First-principles data

HSE06 predicts that an N vacancy decorated with 2 H atoms in the interfacial region of Al$_2$SiO$_5$ on GaN(0001) (Ga-face GaN(0001)/Al$_2$SiO$_5$, interface no. 1, 1.5 Å on the GaN side) (remark: one site in one model; the passivant doesn't stay bonded at the defect; the defect moves or rebonds away from this site; this method missed its lab check) has a Fermi-contact term A$_{iso}$ for Ga-69, atom of highest spin density, q = +4 of 4955.0 MHz. HSE06 predicts that F on N's site with added H near the interface of Si3N4 on the polar faces of GaN (Ga-face GaN(0001)/Si$_3$N$_4$, interface no. 1, 1.2 Å on the GaN side) (remark: one site in one model; its depth differs with its charge; this method missed its lab check) has a Fermi-contact term A$_{iso}$ for Ga-69, atom of highest spin density, q = +2 of 2354.4 MHz.